* Cu₂GeTe₃ in P1, neutral Te on the Ge site (Te_Ge) (site 1 of 4), 24-atom simulation cell: r2SCAN meta-GGA density of states within about 0.4 eV of the Fermi energy 0.271 states/eV per atom